{"compound": "MoW5", "space_group": "Cmmm, No. 65", "method": "GGA-PBE", "lattice constant a [angstrom]": 3.181, "lattice parameter b [angstrom]": 13.50, "cell length c [angstrom]": 4.499, "density ρ [g/cm^3]": 17.45, "average nearest-neighbour interatomic distance [angstrom]": 2.754, "shortest interatomic distance [angstrom]": 2.753}
{"compound": "Hf3N4", "space_group": "Fd-3m", "method": "HSE06", "calculated max. energy gap near EF [eV]": 1.904, "calculated HOMO-LUMO energy gap ΔEHL [eV]": 1.904, "experimental value": "Hf3N4 (cubic Th3P4 type, I-43d): band gap = 1.8 eV (nearly direct; spectroscopy combined with theory, soft X-ray spectroscopy)"}
{"compound": "rutile GeO2", "space_group": "P42/mnm", "system": "(100) surface, 11.1 Å film", "method": "HSE03", "valence band maximum below the vacuum level [eV]": 9.58}
{"compound": "AlIn2Ga3Sb6", "space_group": "P31m, No. 157", "method": "MACE-MPA-0 (machine-learned potential)", "E_f [eV per atom]": -0.15}
{"compound": "Mo6InAs", "space_group": "Pm-3", "method": "GGA-PBE", "lattice constant a [angstrom]": 5.040}
{"compound": "ordered In0.5Al0.5GaO3", "space_group": "R3, No. 146", "method": "PBE+D3", "calculated band gap [eV]": 2.64}
{"compound": "NbTiO4", "space_group": "Cm", "method": "r²SCAN", "E_f [eV per atom]": -3.00}
{"compound": "MgO", "system": "(0001) film, about 11 Å thick, with Ni for the outermost Mg", "method": "MS2", "calculated band gap [eV]": 0.00}
{"compound": "BAs", "system": "slab model of the (110) surface, t ≈ 14 Å, outermost As atoms replaced with P", "method": "GGA-PBEsol", "valence band maximum below the vacuum level [eV]": 5.05}
{"compound": "TiAl", "space_group": "C2/m, No. 12", "system": "(010) slab, slab thickness = 13.2 Å", "method": "PET-OMat-S (machine-learned potential)", "γ_surf [J/m2]": 1.85}
{"compound": "FeCoB2", "system": "slab model of the (010) surface, thickness ≈ 8 Å, indices referred to the ordered cell", "method": "RPBE", "DOS within ~0.2 eV of EF [states/eV per atom]": 0.761, "DOS spin polarization near EF [%]": -30.41, "largest local magnetic moment (spin contribution) [μB]": 2.036}
{"compound": "ordered W0.5Mo0.5Se2", "system": "substitutional Sb on the Se site (next to 2 Mo and 1 W) in a sheet, sublattice concentration 1/24", "method": "GGA-PBEsol", "lattice constant a [angstrom]": 3.270, "lattice parameter b [angstrom]": 5.666, "thickness excluding van der Waals radii [angstrom]": 3.693, "doped-site bond distance d_avg, averaged over the 3 nearest neighbours [angstrom]": 2.759, "relative variation of the area per atom [%]": 0.029}